DFT results

Crystal	Symmetry	Case	experimental value	Theory	Remark	Result
hcp nickel	-	-	a = 2.5, c = 4.09 Å (hexagonal, condensed from nickel vapour); Ni (Fm-3m): density 8.9 g/cm³ (fibre)	PBEsol	-	lattice parameter a 2.443 Å; unit cell dimension c 4.020 Å; theoretical density 9.378 g/cm³; nearest-neighbor distance averaged over all atoms 2.443 Å; smallest first-neighbour distance of nickel 2.443 Å; largest Ni–ligand distance in the first coordination shell 2.456 Å
Al2 As5 B1 Ga2	Cm, #8	Cm order with 53% unlike pairs	-	HSE06	-	calculated band gap 1.47 eV
PbB2ZrO6	R-3	at 12 GPa	-	LDA	-	calculated band gap 3.58 eV
Lu1 Ni1 Pt2	P4/mmm, #123	-	-	LDA	-	magnetic moment 0.06 Bohr magnetons per atom
Bi1 Pt1 Se1	Pmn2$_{1}$, #31	+2.25% shear strain between [001] and [100]	-	rSCAN	-	N(E) within ~0.2 eV of E$_{F}$ 0.525 states/eV per atom
C$_{6}$H$_{9}$AlF$_{3}$NO	P2$_{1}$/c, #14	-	-	optPBE-vdW	doubtful	harmonic mean of the directional hole effective masses 4.152 m0
Zn3CdSi4As6Sb2	P1	-	-	PBEsol	-	average electron effective mass 0.07 m0
Hg1 Mg2 Pb1 Te4	C2/m, #12	-	-	r2SCAN	-	mean bond length between the Mg site and its 6 nearest neighbours 2.990 Å